First-principles data

We ran ωB97M-V//ωB97X-D3(BJ) on gaseous TaCl4(SMe) (name: tetrachloro(methanethiolato)tantalum) and found that its S 3p character of the orbital vacated on vertical ionization is 74 %, its Cl 3p character of the orbital vacated on vertical ionization is 11 %, its Ta 5d character of the orbital vacated on vertical ionization is 7 %, its H 1s character of the orbital vacated on vertical ionization is 4 % and its r$_{rms}$ (ionized orbital, vertical ionization) is 1.8 Å.
We ran rev-vdW-DF2//r2SCAN+rVV10 on InCl3 adsorbed on α-cristobalite SiO2(101) with 2.4 OSiMe3 and 2.4 OH per nm² (coverage 0.61 per nm², intact) (remark: not checked against measurements; distant slab atoms move, so it may depend on the cell's size; one of several forms of this termination; counts from the monomer, though the vapour can be largely dimers) and found that its binding energy to the surface (negative if bound) is -0.92 eV.
When tetragonal P42/nmc Hf$_{0.5}$Zr$_{0.5}$O$_{2}$ with Gd substituting 6.25% of the cation sites and charge-compensating vacancies on 1.56% of the O sites (in-plane lattice fixed to the polar phase's (001) plane at +3% biaxial strain, most stable orientation of this phase, one Hf$_{15}$Zr$_{15}$Gd$_{2}$O$_{63}$ special quasirandom structure) is calculated with r2SCAN+rVV10 (remark: this method missed its lab check; the tetragonal cell is distorted, and is tetragonal only on average), the energy difference from the polar Pca2_1 film, E − E$_{film}$(Pca2_1) is 65.4 meV per formula unit.
We ran PBE0-D3(BJ)/SMD//B3LYP-D4 on the aqueous cleavage of the Si-N bond of Si(NH2)3-NH2 (a cluster model of silicon nitride) by H2O2 (keeping its O-O bond) (associative pathway, 3 additional explicit waters, etchant concentration 1 mol/L) (remark: this method missed its lab check; ωB97M-V's Si-N barriers are far below those from measured etch rates) and found that its largest free energy barrier at 25 °C measured from the reactants or any preceding minimum is 50.6 kJ/mol and its log10 of the Eyring rate constant per bond (s⁻¹) at 25 °C and 1 M etchant is 3.9.
We ran HSE06 (relaxed in HSE06) on interstitial H in amorphous In-Zn oxide (In:Zn = 1:5) (mean over sites) (remark: a learned potential made the glass; not checked against measurements; the RPA puts such levels lower in energy) and found that its E$_{CBM}$ − ε(+1/-1) (hydride only for q = -1) is -0.96 eV.
We ran r²SCAN on the Σ3 (112)[1-10] symmetric tilt grain boundary in CsCl-type IrAl and found that its minimum Al–Al separation is 2.67 Å, its smallest distance between an aluminum atom and any iridium atom is 2.53 Å and its minimum Ir–Ir separation is 2.73 Å.
When gaseous SiCl2(OEt) (name: dichloro(ethoxo)silicon) is calculated with binary-encounter-Bethe (BEB) theory on Hartree-Fock orbitals with an ωB97M-V threshold (remark: not checked against measurements), the total electron-impact ionization cross section at 10 eV is 0.195 Å², the total electron-impact ionization cross section at 12 eV is 0.424 Å², the total electron-impact ionization cross section at 15 eV is 1.53 Å², the total electron-impact ionization cross section at 20 eV is 4.82 Å², the total electron-impact ionization cross section at 30 eV is 9.79 Å² and the total electron-impact ionization cross section at 50 eV is 14.1 Å².
When the reaction Ni(dmap)2* → Ni(dmap)* + dmap* on Ni(111) (dmap: 1-dimethylamino-2-propoxide) is calculated with optB88-vdW//rev-vdW-DF2 (remark: this method puts whole depositions too far uphill), the energy change of the surface reaction, each species adsorbed on its own is -0.40 eV.
When Al(CH3CH(CH3)O)Cl adsorbed on Al-terminated Al3Ti(110) is calculated with rev-vdW-DF2, the d$_{min}$(Al–Ti), adsorbate Al to surface Ti is 2.63 Å, the d$_{min}$(Al_ads-Al_surf) is 2.78 Å, the d$_{min}$(O–Al), adsorbate O to surface Al is 1.90 Å, the d(C–C) in the adsorbate is 1.52 Å, the d(Al–O) in the adsorbate is 1.85 Å and the d(C–O) in the adsorbate is 1.47 Å.
We ran ωB97M-V/SMD//B3LYP-D4 on the aqueous cleavage of the In-O bond of In(OH)2(H2O)-OIn(OH)2(H2O) (a cluster model of In2O3) by HBr (3 further explicit waters, etchant at 1 mol/L, its parts already together, a path on which the metal first binds the new group) (remark: this method missed its lab check; includes the metal's uptake of water; the metal may hold too few waters; forms with a further bridge, which can be much lower, were left out) and found that its ΔG(separated reactants → reactant complex) at 25 °C is -87.9 kJ/mol, its Gibbs energy of activation Δ‡G for TS1 measured from the isolated reactants (formation of the In-Br bond, 25 °C) is -82.5 kJ/mol, its relative free energy of TS2 at 25 °C (In-O cleavage, separated reactants taken as zero) is -87.3 kJ/mol and its G(product complex) − G(separated reactants) at 25 °C is -92.1 kJ/mol.
We ran transition-state theory on HSE06-D3(BJ)//r2SCAN+rVV10 on tetrakis(dimethylamido)hafnium adsorbed on a full inhibitor layer of aniline (bound by aniline + OH* → C6H6N* + H2O; 3.9 per nm²) on amorphous Ta2O5 with 4.7 OH per nm² (1.27 nm² cell, gas at 10 Pa) (remark: not checked against measurements; one patch of a glass that a learned potential made; the slab has a lower form; with estimated vibrations) and found that its log10 of the fractional coverage of physisorbed or chemisorbed intact molecules in equilibrium with the gas at 250 °C, not counting reactions is -8.2.
We ran LAK on r2SCAN geometries on a Ga atom (neighbours O at 1.83, 1.84 and 1.93 Å; H at 1.63 Å; nearest metal In at 2.93 Å; 1.63 Å from the defect) at an O vacancy holding one H (charge 0; as H on metal; the missing O was bonded to 1 In and 2 Ga; nearest metals In at 1.9 Å, Ga at 2.0 Å, Ga at 2.3 Å, Ga at 3.2 Å and Ga at 3.6 Å) in amorphous In-Ga oxide (In:Ga = 1:5) (remark: not checked against measurements; a learned potential made the glass; the isotropic part lacks core polarization; this form is never the stable one in HSE06) and found that its a$_{iso}$ for ⁶⁹Ga is 458 MHz, its principal hyperfine parameter A$_{ii}$(⁶⁹Ga), smallest by absolute value is 431 MHz, its ⁶⁹Ga hyperfine principal value (intermediate in magnitude) is 432 MHz and its ⁶⁹Ga hyperfine coupling A$_{zz}$ (largest-magnitude principal value) is 510 MHz.
When the $\mathrm{Au_{Zn}}$ defect in B4 ZnO (charge 0, spin 1/2, about Cs symmetry, nucleus: O with 3 Zn at 1.94 to 2.02 Å and 1 Au at 2.04 Å, 2.04 Å from the atom with the most spin, mean of 2 alike) is calculated with HSE, the N$_{p}$↑ − N$_{p}$↓ in the atom's PAW sphere is 0.073 electrons.
When a Si atom (bonded to 4 O at 1.60 to 1.64 Å; 6.0 Å into the amorphous SiO2 from the interface) in a stack of β-Ga$_{2}$O$_{3}$(010) capped with amorphous SiO$_{2}$ is calculated with PBEsol ΔSCF on HSE06 geometries (remark: atoms' shifts narrowly missed their lab check; one small model of the interface; the frozen core made Si's shifts 12% too large in test molecules), the silicon 2p binding energy minus its average over the interior of the amorphous SiO$_{2}$ layer is -0.25 eV, the initial-state contribution to the Si 2p core-level shift relative to the mean line inside the amorphous SiO$_{2}$ is -0.24 eV and the core-hole screening contribution to the Si 2p shift with respect to the average line in the interior of the amorphous SiO$_{2}$ is -0.01 eV.
We ran r²SCAN on Ti migration by the vacancy mechanism in rutile GeO2 in P42/mnm (path: the lowest for long-range travel along one line, on Ge's site, paired with a vacancy of Ge, charge -4) (remark: a rival form or path lies close; not checked against measurements) and found that its ΔV$_{m}$ (> 0 if the migration barrier rises under compression) is 2.8 Å3, its strain derivative of the migration barrier for biaxial strain in the (001) plane (tensile positive) is -40 meV/%, its (∂E$_{m}$/∂ε)_min over orientations, uniaxial stress along [100], tension positive is -129 meV/% and its highest change in migration barrier per unit tensile strain over all orientations, uniaxial stress along [100] is 108 meV/%.
When the reaction Sc(C2H5)Cp2* → ScCp2* + C2H5* on Al/Sc-terminated Al3Sc(111) is calculated with r2SCAN+rVV10//rev-vdW-DF2 (remark: the same calculation in rev-vdW-DF2 missed its lab check; the saddle has no imaginary mode on a rigid slab; the top lies below the separated reactants or products), the activation energy (E$_{a}$) relative to the adsorbed reactant state is -0.01 eV.
When the dissociative (e,2e) reaction of gas-phase IrF(CO)$_{2}$ leading to neutral Ir(CO)$_{2}$ and the F⁺ ion is calculated with B2GP-PLYP-D3(BJ)//ωB97X-D3(BJ) (remark: not checked against measurements), the thermochemical threshold E$_{th}$(0 K) is 22.10 eV.
We ran LDA on polar orthorhombic (Pca21) Hf0.5Zr0.5O2 with Er on 6.25% of the cation sites and compensating vacancies on 1.56% of the O sites (stress-free, one quasi-random Hf15Zr15Er2O63 cell, uniform polarization reversal with oxygen crossing the cation planes, through Pbcm) (remark: the same calculation in r2SCAN+rVV10 missed its lab check; real films switch at far lower fields) and found that its intrinsic coercive field from the maximum slope of the switching path, forward is 18.2 MV/cm and its ideal coercive field from the steepest point of the switching energy profile, backward is 16.6 MV/cm.
When dissociative electron attachment to gas-phase FeF(CO)$_{2}$ producing FeF(CO)⁻ and CO is calculated with r2SCAN-D4//ωB97X-D3(BJ) (remark: not checked against measurements; a ground state's spin is unsure), the thermochemical threshold E$_{th}$(0 K) is -0.25 eV.
When an In atom (with a share of the trapped electrons; neighbours O at 2.16, 2.20, 2.24, 2.25 and 2.30 Å; nearest metal Ga at 2.95 Å; 3.12 Å from the defect) at an O vacancy holding one H (charge -1; as H on metal; the missing O was bonded to 1 In and 2 Ga; nearest metals Ga at 1.9 Å, Ga at 2.0 Å, In at 2.2 Å, In at 3.1 Å and Ga at 3.2 Å) in amorphous InGaO_x (In/Ga = 1/1) is calculated with r2SCAN ΔSCF (remark: not checked against measurements; a learned potential made the glass; it may ionize in a larger cell; metals trap two of the electrons, and in HSE06 such forms are almost never as stable as charge +1; without the cell's charged background, about 0.2 eV higher per unit of positive charge), the In 3d BE shift vs. mean In BE of the defect-free film is -0.36 eV.
When the reaction H2 → H* + H* (with one H going to the surface's N) on TiN (100), bare (in-plane cell area 1.16 nm²) is calculated with RPBE//r2SCAN+rVV10 (remark: r2SCAN+rVV10 missed its lab check on barriers; its electronic state is in doubt), the E$_{a}$ from the adsorbed state is 0.94 eV.
We ran HSE on a double oxygen vacancy on neighbouring sites of one atomic plane in unsupported monolayer SnO (remark: not checked against measurements) and found that its uncharged-defect formation energy (μ from O$_{2}$ gas) is 7.60 eV, its E^f(q = 0) at the Sn-rich limit is 2.89 eV and its E^f(q = 0) at the O-rich limit is 7.60 eV.
We ran r²SCAN on an In atom (bonded to 5 O; 2.55 Å from the defect) at interstitial H (charge -1; as a hydroxyl; nearest metals In at 2.6 Å, In at 2.7 Å, In at 2.9 Å, In at 2.9 Å and Ga at 3.2 Å) in non-crystalline In–Ga–Zn oxide with [In]:[Ga]:[Zn] = 3:2:1 (remark: not checked against measurements; a learned potential made the glass; it may ionize in a larger cell; metals trap two of the electrons, and in HSE06 such forms are almost never as stable as charge +1; without the cell's charged background, about 0.2 eV higher per unit of positive charge; with the core hole its sign may differ) and found that its initial-state In 1s binding energy relative to the average for indium in the defect-free film is 0.26 eV and its In 1s binding energy shift without final-state effects, relative to the same atom in the absence of the defect is 0.04 eV.
We ran r²SCAN on an O atom (bonded to 3 Zn; 3.29 Å from the defect) at an O vacancy holding two H (charge +2; as one H on metal and a hydroxyl; the missing O was bonded to 2 In and 2 Zn; nearest metals In at 2.2 Å, In at 2.6 Å, Zn at 2.7 Å, Zn at 3.0 Å and In at 3.8 Å) in amorphous In-Ga-Zn oxide (In:Ga:Zn = 2:1:2) (remark: not checked against measurements; a learned potential made the glass; the structure isn't a minimum in HSE06; without the cell's charged background, about 0.2 eV higher per unit of positive charge; with the core hole its sign may differ) and found that its initial-state O 1s binding energy relative to the average for oxygen in the defect-free film is -0.02 eV and its O 1s binding energy shift without final-state effects, relative to the same atom in the absence of the defect is -0.12 eV.